Calculated properties

With HSE06 hybrid DFT, we obtain for FeGa2F9 (iron gallium fluoride) [P-3m1, No. 164] an electronic permittivity of 2.12, a refractive index of 1.46, a birefringence of 0.002, a reflectance below the gap of 0.035 and an electronic polarisability of 10.7 Å³ per formula unit. With r2SCAN+U and HSE06, we obtain for Mn2(PO4)(P2O7) [P-1, No. 2] an electronic permittivity of 3.65, an ionic permittivity of 4.36, a refractive index of 1.91, a birefringence of 0.204, a reflectance below the gap of 0.098 and an electronic polarisability of 21.4 Å³ per formula unit.